Calculated properties

K2AgGaAs2 [Ibam, No. 72]; r2SCAN+rVV10; crystallographic density Dx: 4.50 g/cc; ΔE vs. competing phases: 33 meV per atom; crystal binding energy relative to isolated atoms: 2.85 eV atom⁻¹
Po3Te2 [R-3m, No. 166]; rev-vdW-DF2; crystallographic density Dx: 8.36 g/cc; ΔE vs. competing phases: 7 meV per atom; total DOS at the Fermi energy: 0.61 per eV per atom
HfTi2O3 [P-6, No. 174]; r2SCAN+U; crystallographic density Dx: 7.90 g/cc; ΔE vs. competing phases: 157 meV per atom
K2TiW3O12 [Pn-3m, No. 224]; r2SCAN+U; crystallographic density Dx: 6.28 g/cc; ΔE vs. competing phases: 80 meV per atom